Calculated properties

## Ge2Si (space group P3m1), -1.5% biaxial strain in the (0001) plane
DFT-r2SCAN results
energy difference ΔE with respect to the unstrained lattice: 6.658 meV per atom
mean biaxial stress (tension positive): -3.181 GPa

## YCu2P2 (space group P-3m1)
TPSS results
D(E) averaged from about 0.2 eV below to about 0.2 eV above EF: 0.476 states/eV per atom